Within r²SCAN with HSE06 band edges, an interstitial hydrogen atom (Hᵢ) in ordered Hf₀.₂₅Ti₀.₇₅O₂ in P1̄ is found to have a number of unpaired electrons (q = +1) of 0.00, a number of unpaired electrons (q = 0) of 1 and a number of unpaired electrons (q = -1) of 0.00. Within r²SCAN with HSE06 band edges, cobalt at the magnesium position (Co_Mg) in ordered Mg₀.₅Hg₀.₅SiP₂ in I4̄ is found to have a number of unpaired electrons (q = +1) of 2, a number of unpaired electrons (q = 0) of 3 and a number of unpaired electrons (q = -1) of 2.